Computed values

Formula, Space group, Case, Theory, Electron effective mass [electron masses], experiment
wurtzite magnesium oxide, -, -, TPSS, 0.34, -
Sr2CaHf2O7, I4mm, using the Sr2CaTi2O7 cell parameters, PBE, 0.46, -
h-boron nitride, -, uniaxially strained by +2.4% along [11-20], non-SCC DFTB+LJ (tight binding), 0.60, -
ordered Ga0.25Sc0.75N, Pm, -, PBEsol, 0.58, -
fluorite titanium dioxide, Fm-3m, -, PBE, 0.74, "TiO2 (anatase, I41/amd): electron mass = 1 m_e (single crystal)"
TiSi3C4, P3m1, -, PBEsol, 1.04, -
HfWO5, C2, (100)-plane biaxial strain: +1.2%, r2SCAN, 2.27, -
ScInAlN3, Imm2, -, AM05, 0.50, -
BaPbSn2O6, I-42m, (001)-plane biaxial strain: -3%, PBE, 0.51, -
Al2InGaO6, P-6m2, at 6 GPa, LDA, 0.30, -
Ag2CO3, C2/m, -, PBE, 0.55, -
ScGaO3, R32, -, PBEsol, 0.44, -